| crystal | symmetry | theory | enthalpy of formation [eV per atom] |
|---|---|---|---|
| SrK2H2Br2 | P4/mmm, no. 123 | MACE-MPA-0+D3(BJ) (machine-learned potential) | -1.28 |